We ran DFT-r2SCAN on an O atom (bonded to 1 In, 1 Ga and 1 Zn; 3.69 Å from the defect) at an O vacancy holding one H (charge +1; as H on metal; the missing O was bonded to 3 In; nearest metals In at 2.0 Å, In at 2.2 Å, In at 2.3 Å, Ga at 3.2 Å and Zn at 3.6 Å) in amorphous InGaZnO4 with a low mass density of 4.75 g cm⁻³ (remark: such values missed their lab check; a learned potential made the glass) and found that its oxygen-17 quadrupolar coupling C_Q is 3.82 MHz and its quadrupolar asymmetry parameter η_Q is 0.66.